First-principles data

ωB97M-V//ωB97X-D3(BJ) gives gaseous MgCp(SiH3) (name: (cyclopentadienyl)(silyl)magnesium) a weight of Mg-centered 3s orbitals in the relaxed anion's excess-electron orbital of 49 %, a weight of Si-centered 3p orbitals in the relaxed anion's excess-electron orbital of 9 %, a weight of Si-centered 3s orbitals in the relaxed anion's excess-electron orbital of 7 %, an added-electron orbital character not attributable to occupied free-atom shells (geometry-optimized anion) of 29 % and an RMS radius of the excess-electron orbital in the relaxed anion of 3.0 Å.